Simulation summary

compound; space group; theory; formation energy [eV per atom]
BaZn3Al2; P6/mmm; r2SCAN+rVV10; -0.16
tetragonal Al1 Cd1 In1 S4; I-4; r2SCAN+rVV10; -0.96